DFT results

Li3MoS3F3 (R3) was studied in BEEF-vdW, where its formation energy equals -1.81 eV atom⁻¹.